We ran r²SCAN + spin-orbit coupling on CB electrons in Sr7CaPd2O12 (space group R32, No. 155) and found that its highest power factor over relaxation time (300 K) is 19 ×10¹⁰ W/(m K² s), its highest power factor over relaxation time (600 K) is 25 ×10¹⁰ W/(m K² s) and its highest power factor over relaxation time (900 K) is 24 ×10¹⁰ W/(m K² s).

We ran r²SCAN + spin-orbit coupling on hole transport in HgCd3Te4 (space group P-43m, No. 215) (remark: The undoped crystal's own electrons and holes change the coefficient by 10 μV/K or more up to 10¹⁸ per cm³ at 600 K and up to 10¹⁹ at 900 K, and the second set's often at heavier doping and lower temperature too. Those values, of which some even have their sign reversed, hang on the gap, and on giving electrons and holes the same relaxation time. r2SCAN usually makes a gap too narrow. HSE06 gives these bands a gap of 0.82 eV) and found that its highest power factor over relaxation time (300 K) is 5.3 ×10¹⁰ W/(m K² s), its highest power factor over relaxation time (600 K) is 15 ×10¹⁰ W/(m K² s) and its highest power factor over relaxation time (900 K) is 32 ×10¹⁰ W/(m K² s).

When electrons in Ba2PdHfO6 (space group Fm-3m) is calculated with r²SCAN + spin-orbit coupling, the highest power factor over relaxation time (300 K) is 49 ×10¹⁰ W/(m K² s), the highest power factor over relaxation time (600 K) is 100 ×10¹⁰ W/(m K² s) and the highest power factor over relaxation time (900 K) is 140 ×10¹⁰ W/(m K² s).

When electrons in InSbTe2 (space group R3m) is calculated with HSE06 + spin-orbit coupling, the highest power factor over relaxation time (with a coefficient of at least 100 microvolt per K, 600 K) is 50 ×10¹⁰ W/(m K² s).